DFT results

Sc₄Se₃S (Cmmm) by r2SCAN+SOC -> density of states within about 0.4 eV of the Fermi level 0.500 states/eV per atom
MoGeSi (P4/nmm), neutral germanium on the silicon site (Ge_{Si}), 24-atom cell by MS1 -> density of states within about 0.4 eV of the Fermi level 0.129 states/eV per atom
Pt₃Cu₂Al₁₀ (C2/m), neutral copper monovacancy (V_{Cu}), 45-atom cell by r2SCAN -> density of states within about 0.4 eV of the Fermi level 0.343 states/eV per atom
Hf₅Se₉Te (P3m1), chlorine incorporated on the selenium sublattice (Cl_{Se}) (site 1 of 9), 1 in 27 by r2SCAN+D3(BJ) -> density of states within about 0.4 eV of the Fermi level 0.217 states/eV per atom
A15 V₃Ir, platinum incorporated on the iridium sublattice (Pt_{Ir}), 12.5% Pt by vdW-DF-cx -> density of states within about 0.4 eV of the Fermi level 0.889 states/eV per atom
indium(II) telluride-II by LDA -> density of states within about 0.4 eV of the Fermi level 0.415 states/eV per atom
WMo8Pt3 (P2/m), neutral Pt vacancy (next to 12 Mo), 24-atom cell by v2-sregTM -> density of states within about 0.4 eV of the Fermi level 0.908 states/eV per atom
Ba₅Bi₂P (P1̄), neutral bismuth on the phosphorus site (Bi_{P}), 32-atom cell by MS-PBEl -> density of states within about 0.4 eV of the Fermi level 0.552 states/eV per atom